Simulation summary

formula; space group; theory; remark; result
V2IrSrO8; P-3m1; r²SCAN; -; "Neel temperature 104 K; fastest spin-wave speed 6.6 km/s; slowest spin-wave velocity vsw 1.7 km/s"
Mn2SrS4; Fdd2; r²SCAN; -; "Neel temperature 88 K; slowest spin-wave velocity vsw 5.6 km/s"
MnW4; I4/m; r²SCAN; -; "Neel temperature 493 K; mean-field transition temperature TMF 601 K; magnon band width 230 meV"
Fe2VSe3; P21/m; r²SCAN; -; "Neel temperature 472 K; Curie-Weiss temperature θCW -593 K; fastest spin-wave speed 34 km/s; slowest spin-wave velocity vsw 0.84 km/s"
CoRbAsO4; R-3; r²SCAN+U; -; Neel temperature 7.2 K
AuCuTi2; P4/mmm; r²SCAN; -; "Neel temperature 164 K; mean-field transition temperature TMF 326 K; Curie-Weiss temperature θCW 289 K"
V2CSe2; P-3m1; r²SCAN; The state that began with all its spins parallel has lost its moments, and lies 0.8 meV per spin above this order in r2SCAN+rVV10, which is far less than parallel spins do in the model. So its spins don't follow the model, and none of these values can be relied on; "Neel temperature 36 K; mean-field transition temperature TMF 54 K; Curie-Weiss temperature θCW -74 K; magnon band width 274 meV; fastest spin-wave speed 180 km/s; slowest spin-wave velocity vsw 37 km/s"
CrPbLiO4; Imma; r²SCAN; -; "Neel temperature 93 K; mean-field transition temperature TMF 121 K; Curie-Weiss temperature θCW -132 K; magnon band width 22 meV; fastest spin-wave speed 15 km/s; slowest spin-wave velocity vsw 5.6 km/s"
CrLa2N3; Immm; r²SCAN; -; Neel temperature 529 K
SnEu2S4; Pbam; r²SCAN+U; -; "Neel temperature 17 K; mean-field transition temperature TMF 24 K; Curie-Weiss temperature θCW 11 K; magnon band width 3.8 meV; fastest spin-wave speed 0.45 km/s; slowest spin-wave velocity vsw 0.35 km/s"
Fe2La2C3; C2/m; r²SCAN; The state that began with all its spins parallel has lost its moments, and lies 112 meV per spin above this order in r2SCAN, which is far less than parallel spins do in the model. So its spins don't follow the model, and none of these values can be relied on; Neel temperature 208 K
Y2FeSi4; Amm2; r²SCAN; -; "Neel temperature 185 K; mean-field transition temperature TMF 304 K; Curie-Weiss temperature θCW 70 K; magnon band width 161 meV; fastest spin-wave speed 39 km/s"